First-principles data

Within DFT (PBE), Al₂LuLaO₆ in P4/mmm (at p = 6 GPa) is found to have a ΔV/V of -2.796 %.
Within PBE+U, Co₃NaF₇ in C2/c is found to have a cell parameter a of 12.49 Å, a unit-cell edge length b of 7.317 Å, a unit cell dimension c of 7.291 Å and an angle between the a and c axes of the conventional cell of 123.1 °.
Within PET-OMat-S (machine-learned potential), K2Cd2Cl3I3 in P-4m2 (remark: without LO-TO splitting) is found to have a maximum zone-center phonon frequency (no LO-TO splitting) of 251 cm-1.
ZrTiSe4 in P2/c was studied in DFT (PBEsol), where its computed Eg equals 0.00 eV.